DFT results

[r2SCAN+rVV10] alpha-cristobalite SiO2 (101) surface carrying 4.9 × 10¹⁴ single silanols/cm², band of the Si-O stretch of OH bonded to Si (mixed with the bend of OH bonded to Si; motion of the slab's own bonds; the lower in wavenumber of 2 such; one mode per cell) at the reacting site before the step Zr-O-H* + Hf(NMe2)4 → Zr-O-Hf(NMe2)3* + HNMe2 (earlier: ZrCl4 binds at O-H and loses Cl as HCl, then H2O replaces the grafted group's Cl with OH, releasing HCl (three times)), lateral cell size 1.6 nm²: mean bond distance of the stretching bonds = 1.614 angstrom, interatomic force constant along the bond axis, from the Cartesian Hessian = 28.0 eV/Å², portion of the band attributable to the stated motion = 47 %